Calculated properties

| formula | space group | system | method | remark | result |
|---|---|---|---|---|---|
| La/H co-doped o-Hf0.5Zr0.5O2 (nonpolar Pbcn, La on 6.25% of cation sites, H on 3.12% of anion sites) | - | zero external stress, random alloy modelled by one Hf15Zr15La2O62H2 SQS | HSE06 on r2SCAN+rVV10 geometries | not checked against measurements | energy referenced to the polar Pca21 structure 32.4 meV per formula unit |
| Mo diffusion along the coincidence interface of Ru(0001) with Ta-terminated WC-type TaN(0001) | - | periodic interface cell with 16:13 surface cells, 13.9° between the lattices, TaN strain 2.2% × 2.2% | RPBE | the same calculation in r2SCAN missed its lab check; an idealized interface; metastable, as the host can rebuild around the defect | segregation energy referenced to the solute's lowest-energy site in bulk Ru (negative values favor segregation) -0.11 eV |
| β-Ga2O3 | C2/m, monoclinic | Ti_Ga-F_O, charge +1, spin 1/2, on the O site with 3 Ga at a mean 1.91 Å and the Ga site with 6 O at a mean 2.00 Å, about C1 symmetry, nucleus: Ga with 5 O at 1.91 to 2.00 Å, 3.25 Å from the atom with the most spin | DD-PBE0 on HSE06 geometries | - | e²qQ/h for ⁶⁹Ga 29.5 MHz; local spin population from Voronoi analysis 0.002 electrons |
| β-Si3N4(0001) with 6.0 NH2 and 6.0 NH per nm² | - | band of the symmetric N-H stretch of weakly hydrogen-bonded NH2 bonded to Si (5 modes per cell) at the reacting site before the step Ru(dmbd)(CO)3 → Ru(dmbd)(CO)2* + CO (dmbd = 2,3-dimethylbutadiene), 1.5 nm² cell | rev-vdW-DF2 | not checked against measurements | infrared intensity I_⊥ (per cell, field perpendicular to the surface plane) 0.2 km/mol |
| gas-phase protolysis Pt(MeCp)(CH3)2I + HI → Pt(MeCp)(CH3)I2 + CH4 | - | - | PBE0-D3(BJ)//ωB97X-D3(BJ) | the same calculation in ωB97M-V missed its lab check on activation energies | relative enthalpy ΔH of the singlet TS in step 1 of 2 at 298 K (separated reactants as zero) 80.4 kJ mol⁻¹ |
| hcp-Ru Σ7 (0001) twist GB with Cl at the boundary | - | substitutional at Ru site, 2.26 solute atoms/nm² | PBEsol + Landauer transport | the same calculation in r2SCAN missed its lab check on pure metals' clean boundaries; the solute changed the boundary's structure; may not be converged | RA_doped − RA_clean 0.030 fΩ m²; ASR (area-specific resistance) 0.655 fΩ m²; mean probability of electron backscattering at the interface 52.4 %; Landauer G/A 0.7988 ×10¹⁵ S/m² |
| oxygen vacancy (V_O) in amorphous tin zinc oxide with Sn:Zn = 2:1 | - | E_F at the CBM, referenced to ½O2 | HSE06 (relaxed in HSE06) | a learned potential made the glass; not checked against measurements; some of its traps are shallow in r2SCAN, and may ionise in a larger cell | site-to-site standard deviation of the formation energy in charge state 0 0.55 eV |
| clean (101) facet of anatase-phase TiO2 | - | ordered monolayer of the carboxylic acid C12H24O3 (R-COOH → RCOO* + H*, R = 11-hydroxyundecyl, H* on a surface anion), surface density 5.17 molecules per nm², 2 in each cell | rev-vdW-DF2 | this kind of calculation missed its lab check | d_SAM (top uncoated-surface atom to top adsorbate atom, excl. H) 15.5 Å |
| amorphous mixed oxide of indium, gallium and zinc in the atomic proportions 3:1:1 | - | O atom (bonded to 2 In, 1 Ga and 1 Zn; 3.17 Å from the defect) at interstitial H (charge -1; as H on metal; nearest metals Zn at 1.6 Å, In at 2.0 Å, In at 2.7 Å, Ga at 3.1 Å and In at 3.4 Å) | HSE06 on r2SCAN geometries | such values missed their lab check; a learned potential made the glass; usually not the lowest form at this charge | ¹⁷O quadrupolar coupling constant C_Q 3.65 MHz |
| undercoordinated In with one dangling bond, two bonds to P and one to O near the interface of Al2O3-capped, In-terminated InP(001) | - | 0.5 Å into the InP from interface 1, the upper cation-terminated (001) face of InP against Al2O3, total charge 0, reaction: In• + HCl → In-Cl + H | HISS | one path at one site in one model; the released atom ends up bonded, not free; a higher saddle may be missing; not checked against measurements | transition-state energy relative to the isolated neutral dangling bond and gas-phase HCl 0.74 eV |
| HfO4Zr | Pc, monoclinic | H_i-Ti_Hf, polar orthorhombic phase, Hf and Zr in alternate (001) planes, charge -3, spin 1, about C1 symmetry, nucleus: O with 2 Zr at 2.05 to 2.33 Å, 1 H at 2.15 Å, 1 Hf at 2.17 Å and 1 Ti at 2.26 Å, 2.26 Å from the atom with the most spin | HSE06 | - | PAW-sphere p spin population of the atom -0.002 electrons |
| clean wz-ZnO(10-10) surface | - | ordered monolayer of the sulfonic acid C6H6O3S (R-SO3H → RSO3* + H*, R = phenyl, H* on a surface anion), surface density 3.98 molecules per nm², 2 in each cell | optB88-vdW on rev-vdW-DF2 geometries | not checked against measurements | grafting energy per molecule from the vapour onto the ungrafted surface (favourable when negative) -2.99 eV |
| all-amorphous SiO2-on-InGaZnO4 stack | - | added S atom (bonded to 3 In at 2.47 to 2.58 Å and 1 Zn at 2.56 Å; 1.5 Å into the amorphous InGaZnO4 from the interface) at an O vacancy with added S (charge 0; 1.5 Å into the amorphous InGaZnO4 from the interface) in a stack | PBEsol ΔSCF on HSE06 geometries | atoms' shifts narrowly missed their lab check; one small model of the interface | XPS binding energy of S 2p3/2 from the valence-band edge of amorphous InGaZnO4, with single-line calibration to experiment 160.86 eV |
| initially bare InP(110), after adsorbing 8.2 Br per nm² | - | removal of one surface atom as InBr3(g), 1.47 nm² cell | r2SCAN+rVV10 | not checked against measurements; a rebuilt layer, which a real surface needn't reach; an upper bound | energy of removal at the most favourable site found, using surface ligands where any are needed 3.71 eV |
| HfO2 | Pca2_1, orthorhombic | Y_Hf-F_O, most stable geometry for each charge state | HSE06 | not checked against measurements | ΔV_rel (q = +1, E_F = E_V) 7.4 Å^3; Ω_rel for q = +1 with E_F at the conduction-band minimum 8.8 Å^3 |
| solid C7H20BNOSi (SMILES [BH3-][N+]1([Si](C)(C)C)CCOCC1) | - | P21/c molecular crystal with 4 formula units in the primitive unit cell | rev-vdW-DF2 | this method missed its lab check on differences between like compounds; probably too high, as the crystal has no thermal expansion or disorder | solid-to-vapor entropy change at 1 bar and 298 K 210 J/(mol K) |